First-principles data

Ge5C3 (R3m, no. 160) was studied in MS0, where its density of states within about 0.2 eV of the Fermi level equals 0.136 states/eV per atom. Heusler ScCu2In was studied in DFT-HSE06, where its density of states within about 0.2 eV of the Fermi level equals 0.281 states/eV per atom and its mean Fermi velocity equals 7.569 10⁵ m/s. Ca2La4Pb2ON (I4/mmm, no. 139) (keeping the Ca2La4Sn2ON lattice) was studied in DFT-r2SCAN, where its density of states within about 0.2 eV of the Fermi level equals 0.640 states/eV per atom. Within r2SCAN+SOC, SrAl2GaSi (I4mm) is found to have a density of states within about 0.2 eV of the Fermi level of 0.433 states/eV per atom.